Calculated properties

- hexagonal barium scandium titanium oxide Ba6Sc2Ti4O17 (P63/mmc): HSE06 calculated minimum direct band gap 4.21 eV, calculated E_gap with SO coupling 4.21 eV
- orthorhombic FeWO3F2 (Cmcm): HSE06 calculated minimum direct band gap 2.46 eV, calculated E_gap with SO coupling 2.43 eV
- monoclinic V2OF5 (Pc): r2SCAN+U calculated minimum direct band gap 1.33 eV
- monoclinic thallium silver beryllium fluoride TlAgBe2F6 (C2/c): HSE06 calculated minimum direct band gap 5.39 eV, calculated E_gap with SO coupling 5.12 eV, calculated min. direct gap (incl. SOC) 5.21 eV